Calculated properties

Formula & Symmetry & System & Theory & Remark & Formation energy with Fermi level in mid gap [eV] & Most stable charge with Fermi level in mid gap [e] \\
\hline
monoclinic ZrO$_{2}$ & P2$_{1}$/c, #14 & substitutional Rh on the Zr site, with the pure elements as reservoirs & r2SCAN with HSE06 band edges & not checked against measurements & 9.50 & -1 \\